Calculated properties

Q: What does DFT (PBE) give for AlB2-type LuB2 (P6/mmm) (remark: without LO-TO splitting)?
A: The highest phonon wavenumber at q = 0 (without LO–TO splitting) is 699 cm-1.

Task: estimate the SevenNet-l3i5 (machine-learned potential) result for HfZr2TiO8 (I-4) (+0.5% biaxial strain in the (110) plane).
Answer: mean atomic volume 11.4 Å^3/atom

Task: estimate the r2SCAN meta-GGA result for a sheet of ScAsSe2Te.
Answer: calculated bandgap 1.36 eV

Task: estimate the GLLB-SC result for rhombohedral Zn₂SnGeO₆ (#146).
Answer: calculated bandgap 3.83 eV